DFT results

monoclinic HfO2, complex formed by an O self-interstitial and W on the Hf site, -1 charge state, S = 1/2, symmetry close to C1 / r2SCAN on HSE06 geometries / net spin on all the Hf atoms 0.03 electrons / net spin on all the O atoms 0.22 electrons / net spin on all the W atoms 0.75 electrons
ordered Hf0.5Zr0.5O2 in No. 7, complex formed by W on the Hf site and Sr on the Hf site, polar orthorhombic phase, alternating Hf/Zr (001) layers, charge state +1, S = 1/2, approximately C1 symmetry / PBEsol on HSE06 geometries (remark: this charge is never the stable one) / net spin on all the Hf atoms -0.01 electrons / net spin on all the O atoms 0.99 electrons / net spin on all the Sr atoms 0.02 electrons / net spin on all the W atoms 0.00 electrons / net spin on all the Zr atoms 0.00 electrons